Computed values

PET-OMAD-S (machine-learned potential) gives tetragonal Ca1 Hf2 S6 W2 [#123] a shear modulus (Hill average) of 37.77 GPa, a Young's modulus (Hill average) of 100.5 GPa, an elastic constant C11 of 270.4 GPa, an elastic constant C12 of 38.98 GPa, an elastic constant C13 of 53.73 GPa and an elastic constant C33 of 115.0 GPa.

PET-MAD-S 1.6 (machine-learned potential) gives tetragonal Ge1 Si1 W1 [#107] a shear modulus (Hill average) of 152.1 GPa, a Young's modulus (Hill average) of 359.5 GPa, an elastic constant C11 of 345.8 GPa, an elastic constant C12 of 106.5 GPa, an elastic constant C13 of 95.19 GPa and an elastic constant C33 of 412.4 GPa.